monoclinic Al4La3Pd2 (C2/m)
functional: r²SCAN
5d-projected electron count per La site in the occupied bands: 2.1
occupied La 5d band centre relative to EF: -2.19 eV
4f-projected electron count per La site in the occupied bands: 0.2
occupied La 4f band centre relative to EF: -1.51 eV
4d-projected electron count per Pd site in the occupied bands: 9.2
occupied Pd 4d band centre relative to EF: -3.18 eV

monoclinic BaCu3Si2 (C2/m)
functional: r²SCAN
Vzz at the Ba nucleus: -9.85 ×10²¹ V/m²
electric field gradient asymmetry η at the barium nucleus: 0.33
absolute value of the nuclear quadrupole coupling constant of barium: 56.2 MHz
Ba NQR frequency ν_NQR (highest line): 28.6 MHz

tetragonal Ag4AlAu5 (P4/mmm)
functional: r²SCAN
lightness in the CIE L*a*b* color space: 93
CIELAB a* (+ red, − green): -4
CIE b*: 13
metric chroma C*ab: 14

tetragonal KLiSe (P4/nmm)
functional: r²SCAN
Vzz at the K nucleus: 0.51 ×10²¹ V/m²
electric field gradient asymmetry η at the potassium nucleus: 0.00
absolute value of the nuclear quadrupole coupling constant of potassium: 0.747 MHz
K NQR frequency ν_NQR (highest line): 0.373 MHz
Vzz at the Li nucleus: 0.06 ×10²¹ V/m²
electric field gradient asymmetry η at the lithium nucleus: 0.00

triclinic Cl3Cu3O3Te (P-1)
functional: r2SCAN shifted to the HSE06 gap
long-wavelength refractive index: 2.36
ε∞: 5.58
index of refraction at 589 nm: 2.54
long-wavelength birefringence: 0.777
birefringence Δn at 589 nm: 1.094
threshold energy for direct absorption of 1 per micrometer: 1.77 eV

triclinic C16H12N2O4PbS (P-1)
functional: r2SCAN+rVV10
Vzz at the Pb nucleus: -19.8 ×10²¹ V/m²
electric field gradient asymmetry η at the lead nucleus: 0.68
Vzz at the S nucleus: -27.4 ×10²¹ V/m²
electric field gradient asymmetry η at the sulfur nucleus: 0.58
absolute value of the nuclear quadrupole coupling constant of sulfur: 46.0 MHz
S NQR frequency ν_NQR (highest line): 24.3 MHz

PuPt4Au (F-43m)
functional: r²SCAN
partial DOS of Pu 6d states at EF per eV and Pu atom: 0.14
partial DOS of Pu 5f states at EF per eV and Pu atom: 2.94
partial DOS of Pt 5d states at EF per eV and Pt atom: 0.30
partial DOS of Au 5d states at EF per eV and Au atom: 0.078

monoclinic B5CoO10Sm (P21/c)
functional: HSE06
remark: 4f levels left out
calculated VBM–CBM gap: 5.02 eV

tetragonal Ba2GeIn7 (P-4m2)
functional: r²SCAN
ε2^inter(3 eV): 14
ε2^inter(5 eV): 4.2

Rb2NaPuCl6 (P21/c)
functional: r2SCAN+U
magnetization: 0.19 T

monoclinic CuHgI6U (C2)
functional: r2SCAN+rVV10
nearest-neighbour bond length d(Cu–I): 2.55 Å
nearest-neighbour bond length d(Hg–I): 2.90 Å
nearest-neighbour bond length d(U–I): 3.05 Å

Mg9InAl2 (P4/mmm)
functional: r²SCAN
nearest-neighbour bond length d(Mg–Al): 3.07 Å
Mg–Mg nearest-neighbor distance: 3.07 Å
nearest-neighbour bond length d(Mg–In): 3.10 Å

orthorhombic Au3BiLa (Cmcm)
functional: r²SCAN
unscreened Drude plasma energy: 4.65 eV
minimum Drude plasma frequency over polarization directions: 2.74 eV
ħω of the lowest plasmon: 11.31 eV
Q_LSP (−ε′/ε″) at 633 nm: 0.30
absorptance averaged over the solar spectrum in the opaque limit: 36 %
fraction of daylight transmitted by a 10-nm-thick film: 27 %

tetragonal Cu8Zn (I4/mmm)
functional: r²SCAN
bare plasma frequency ωpl: 8.26 eV
root-mean-square Fermi velocity: 10.3 ×10⁵ m/s
ρλ: 7.73 ×10⁻¹⁶ Ω m²
ħω_p,min: 8.07 eV
maximum Drude plasma frequency: 8.63 eV
best-axis ρλ: 7.24 ×10⁻¹⁶ Ω m²

triclinic AsHO5Sn (P-1)
functional: r2SCAN with spin–orbit coupling
VB spin splitting: 0.00 meV
valence-band spin-splitting coefficient α: 0.00 eV Å
energy separation of the spin-split conduction bands: 0.00 meV
conduction band spin splitting parameter αc: 0.00 eV Å

tetragonal O7Pr4Se3Si2 (I41/amd)
functional: r²SCAN
E(VB) − E(VB−1): 0.10 eV